At the r2SCAN on HSE06 geometries level, Mg incorporated on the Zr sublattice adjacent to Ta incorporated on the Zr sublattice (MgZr–TaZr) in monoclinic ZrO2 (charge -2, spin 1/2, about C1 symmetry, nucleus: Zr with 7 O at 1.98 to 2.37 Å, 3.87 Å from the atom with the most spin) (remark: hardly checked against measurements for such a metal; the isotropic part lacks core polarization; in a test radical the isotropic part was over 25% off the all-electron value) shows a Zr-91 spin-dipolar hyperfine constant A_dip (A∥ = A_iso + 2A_dip) of 1.44 MHz.